Computed values

amorphous In-Ga oxide (In:Ga = 1:1), O vacancy holding one H (charge 0; as H on metal; the missing O was bonded to 1 In and 2 Ga; nearest metals In at 2.1 Å, Ga at 2.1 Å, Ga at 2.2 Å, Ga at 3.1 Å and In at 3.4 Å) / r²SCAN (remark: not checked against measurements; a learned potential made the glass; this form is never the stable one in HSE06) / standard deviation σ of the entire In, Ga and H hyperfine pattern in ESR: 612.7 mT / overall ESR hyperfine broadening from In, Ga and H nuclei (standard deviation σ, single dominant nucleus excluded): 20.1 mT / spin participation number divided by the number of atoms in the cell (N ≈ 180): 0.026
InGaZnO4 (amorphous, low density, 5.53 g/cm³), O vacancy holding one H (charge 0; as H on metal; the missing O was bonded to 2 In, 1 Ga and 1 Zn; nearest metals Ga at 1.8 Å, In at 2.0 Å, In at 2.5 Å, Zn at 2.6 Å and In at 3.2 Å) / HSE06 on r2SCAN geometries (remark: not checked against measurements; a learned potential made the glass; this form is never the stable one in HSE06) / standard deviation σ of the entire In, Ga and H hyperfine pattern in ESR: 456.9 mT / overall ESR hyperfine broadening from In, Ga and H nuclei (standard deviation σ, single dominant nucleus excluded): 11.8 mT / spin participation number divided by the number of atoms in the cell (N ≈ 170): 0.036
amorphous In-Ga-Zn oxide (In:Ga:Zn = 4:1:1), O vacancy with one H 2.9 Å away (charge 0; as H on metal; the missing O was bonded to 3 In and 1 Zn; the metals nearest to the vacant site are In at 2.1 Å, In at 2.2 Å, Zn at 2.3 Å, In at 2.3 Å and In at 3.6 Å) / LAK on r2SCAN geometries (remark: not checked against measurements; a learned potential made the glass; it may ionize in a larger cell; this form is never the stable one in HSE06) / standard deviation σ of the entire In, Ga and H hyperfine pattern in ESR: 307.3 mT / overall ESR hyperfine broadening from In, Ga and H nuclei (standard deviation σ, single dominant nucleus excluded): 46.4 mT / spin participation number divided by the number of atoms in the cell (N ≈ 170): 0.067
a-InGaZnO (In:Ga:Zn = 1:3:2), O vacancy with one H 3.6 Å away (charge 0; as H on metal; the missing O was bonded to 1 Ga and 3 Zn; the metals nearest to the vacant site are Zn at 1.4 Å, Ga at 1.8 Å, Ga at 3.2 Å, Zn at 3.4 Å and Ga at 3.6 Å) / r²SCAN (remark: not checked against measurements; a learned potential made the glass; this form is never the stable one in HSE06) / standard deviation σ of the entire In, Ga and H hyperfine pattern in ESR: 63.2 mT / overall ESR hyperfine broadening from In, Ga and H nuclei (standard deviation σ, single dominant nucleus excluded): 4.3 mT / spin participation number divided by the number of atoms in the cell (N ≈ 170): 0.035
amorphous In-Ga-Zn oxide (In:Ga:Zn = 4:2:3), O vacancy holding one H (charge 0; with one electron trapped on metals) / LAK on r2SCAN geometries (remark: not checked against measurements; a learned potential made the glass; such forms are almost never the stable ones; most sites may ionize in a larger cell; some sites have a separate and much higher structure than the next lower charge's) / standard deviation of the full EPR spectrum due to In, Ga and H hyperfine coupling, averaged over 12 sites: 312.5 mT / lowest root-mean-square width of the overall ESR hyperfine envelope from In, Ga and H nuclei among 12 sites: 31.6 mT / highest root-mean-square width of the overall ESR hyperfine envelope from In, Ga and H nuclei among 12 sites: 722.1 mT / 1σ dispersion across 12 sites of the root-mean-square width of the complete electron paramagnetic resonance spectrum from In, Ga and H hyperfine couplings: 215.6 mT
a-InGaZnO (In:Ga:Zn = 1:1:4), O vacancy holding one H (charge 0; as H on metal; the missing O was bonded to 1 Ga and 2 Zn; nearest metals Ga at 1.9 Å, Zn at 2.0 Å, Zn at 2.3 Å, In at 2.8 Å and Zn at 3.5 Å) / r²SCAN (remark: not checked against measurements; a learned potential made the glass; it may ionize in a larger cell; this form is never the stable one in HSE06) / standard deviation σ of the entire In, Ga and H hyperfine pattern in ESR: 485.7 mT / overall ESR hyperfine broadening from In, Ga and H nuclei (standard deviation σ, single dominant nucleus excluded): 8.5 mT / spin participation number divided by the number of atoms in the cell (N ≈ 160): 0.034
a-InGaZnO (In:Ga:Zn = 1:4:1), O vacancy holding one H (charge 0; as H on metal; the missing O was bonded to 1 In and 2 Ga; nearest metals Ga at 1.7 Å, In at 2.2 Å, Ga at 2.9 Å, Ga at 3.2 Å and Ga at 3.6 Å) / r²SCAN (remark: not checked against measurements; a learned potential made the glass; it may ionize in a larger cell; this form is never the stable one in HSE06) / standard deviation σ of the entire In, Ga and H hyperfine pattern in ESR: 125.4 mT / overall ESR hyperfine broadening from In, Ga and H nuclei (standard deviation σ, single dominant nucleus excluded): 17.9 mT / spin participation number divided by the number of atoms in the cell (N ≈ 170): 0.033
a-InGaZnO (In:Ga:Zn = 3:1:2), O vacancy with one H 2.7 Å away (charge 0; as H on metal; the missing O was bonded to 1 In, 1 Ga and 2 Zn; the metals nearest to the vacant site are Ga at 1.7 Å, In at 2.0 Å, Zn at 2.8 Å, Zn at 3.0 Å and Zn at 3.0 Å) / LAK on r2SCAN geometries (remark: not checked against measurements; a learned potential made the glass; it may ionize in a larger cell; this form is never the stable one in HSE06) / standard deviation σ of the entire In, Ga and H hyperfine pattern in ESR: 88.0 mT / overall ESR hyperfine broadening from In, Ga and H nuclei (standard deviation σ, single dominant nucleus excluded): 45.5 mT / spin participation number divided by the number of atoms in the cell (N ≈ 170): 0.043
amorphous Ga-Zn oxide (Ga:Zn = 2:1), O vacancy (charge +1; the missing O was bonded to 2 Ga and 1 Zn; nearest metals Ga at 1.6 Å, Zn at 1.8 Å, Ga at 3.1 Å, Zn at 3.3 Å and Ga at 3.5 Å) / r²SCAN (remark: not checked against measurements; a learned potential made the glass; this form is never the stable one in HSE06) / standard deviation σ of the entire In, Ga and H hyperfine pattern in ESR: 90.1 mT / overall ESR hyperfine broadening from In, Ga and H nuclei (standard deviation σ, single dominant nucleus excluded): 4.7 mT / spin participation number divided by the number of atoms in the cell (N ≈ 170): 0.034
a-InGaZnO (In:Ga:Zn = 1:1:2), O vacancy with one H 4.7 Å away (charge 0; as H on metal; the missing O was bonded to 1 In and 2 Zn; the metals nearest to the vacant site are In at 1.6 Å, Zn at 2.2 Å, Zn at 2.4 Å, Zn at 3.1 Å and Ga at 3.4 Å) / r²SCAN (remark: not checked against measurements; a learned potential made the glass; it may ionize in a larger cell; this form is never the stable one in HSE06) / standard deviation σ of the entire In, Ga and H hyperfine pattern in ESR: 339.0 mT / overall ESR hyperfine broadening from In, Ga and H nuclei (standard deviation σ, single dominant nucleus excluded): 32.7 mT / spin participation number divided by the number of atoms in the cell (N ≈ 160): 0.049